Simulation summary

## ZrIBr (R3m), temperature: 900, bands: hse06, carriers: holes, doping: 19
r2SCAN's bands fitted to HSE06's (with spin-orbit coupling) results
band gap of the bands used, in HSE06 with spin-orbit coupling: 1.00 eV

## VCoSi (F-43m), temperature: 300, bands: hse06, carriers: holes, doping: 19
r2SCAN's bands fitted to HSE06's (with spin-orbit coupling) results
band gap of the bands used, in HSE06 with spin-orbit coupling: 1.50 eV

## TlInSe2 (I4/mcm)
r2SCAN's bands fitted to HSE06's (with spin-orbit coupling) results
band gap of the bands used, in HSE06 with spin-orbit coupling: 0.72 eV

## Ag2MgGeTe4 (I-42m), temperature: 900, bands: hse06, carriers: holes, doping: 19
r2SCAN's bands fitted to HSE06's (with spin-orbit coupling) results
band gap of the bands used, in HSE06 with spin-orbit coupling: 0.61 eV